| crystal | space group | system | theory | remark | surface energy σ [J m-2] |
|---|---|---|---|---|---|
| As2 Hf1 Ni1 | No. 129 | (100) face, 9.5 Å slab | DFT (PBEsol) | - | 1.4 |
| MnCo3Ga4 | P4/mmm | (110) surface, 3.9 Å film | DFT (r2SCAN) | - | 1.3 |
| Ag1 Pd8 Te2 | No. 12 | (100) face, 13.8 Å slab | r2SCAN-L | doubtful: it includes the strain energy of another functional's geometry | 0.5 |
| Ca3Ir2Ge4 | C2/m | (010) surface, 8.6 Å film | DFT (r2SCAN) | - | 1.0 |